First-principles data

| crystal | symmetry | theory | result |
|---|---|---|---|
| suzukiite (BaVSi2O7) | - | r2SCAN+U | r.m.s. amplitude of vibration of barium parallel to the a axis at 298 K 0.075 Å; √⟨u_b²⟩ of Ba at 298 K 0.089 Å; rms displacement of Ba along c at 298 K 0.072 Å; r.m.s. amplitude of vibration of vanadium parallel to the a axis at 298 K 0.061 Å; √⟨u_b²⟩ of V at 298 K 0.081 Å; rms displacement of V along c at 298 K 0.063 Å |
| Al2AsP | I-42d | r2SCAN meta-GGA | rms displacement of Al along c at 298 K 0.087 Å; r.m.s. amplitude of thermal vibration of Al transverse to the c-axis at T = 298 K 0.087 Å; rms displacement of As along c at 298 K 0.081 Å; r.m.s. amplitude of thermal vibration of As transverse to the c-axis at T = 298 K 0.081 Å; rms displacement of P along c at 298 K 0.081 Å; r.m.s. amplitude of thermal vibration of P transverse to the c-axis at T = 298 K 0.082 Å |
| K2Mn3Cl8 | C2/m | r2SCAN+U+rVV10 | r.m.s. amplitude of vibration of potassium parallel to the a axis at 298 K 0.147 Å; √⟨u_b²⟩ of K at 298 K 0.179 Å; rms displacement of K along c at 298 K 0.169 Å; r.m.s. amplitude of vibration of manganese parallel to the a axis at 298 K 0.153 Å; √⟨u_b²⟩ of Mn at 298 K 0.138 Å; rms displacement of Mn along c at 298 K 0.133 Å |
| RbKZn2Sb2 | P-3m1 | r2SCAN+rVV10 | rms displacement of Sb along c at 298 K 0.159 Å; r.m.s. amplitude of thermal vibration of Sb transverse to the c-axis at T = 298 K 0.100 Å |
| Ca3BiP | Pnma | r2SCAN+rVV10 | r.m.s. amplitude of vibration of phosphorus parallel to the a axis at 298 K 0.094 Å; √⟨u_b²⟩ of P at 298 K 0.099 Å; rms displacement of P along c at 298 K 0.100 Å |
| SrCaMgAsP | Cmc21 | r2SCAN+rVV10 | r.m.s. amplitude of vibration of phosphorus parallel to the a axis at 298 K 0.080 Å; √⟨u_b²⟩ of P at 298 K 0.092 Å; rms displacement of P along c at 298 K 0.121 Å |
| cinnabar-type mercury selenide | - | r2SCAN+rVV10 | rms displacement of Hg along c at 298 K 0.141 Å; r.m.s. amplitude of thermal vibration of Hg transverse to the c-axis at T = 298 K 0.157 Å; rms displacement of Se along c at 298 K 0.120 Å; r.m.s. amplitude of thermal vibration of Se transverse to the c-axis at T = 298 K 0.123 Å |
| ZnP2N4 | R-3 | r2SCAN meta-GGA | rms displacement of Zn along c at 298 K 0.061 Å; r.m.s. amplitude of thermal vibration of Zn transverse to the c-axis at T = 298 K 0.069 Å; rms displacement of P along c at 298 K 0.048 Å; r.m.s. amplitude of thermal vibration of P transverse to the c-axis at T = 298 K 0.051 Å; rms displacement of N along c at 298 K 0.061 Å; r.m.s. amplitude of thermal vibration of N transverse to the c-axis at T = 298 K 0.068 Å |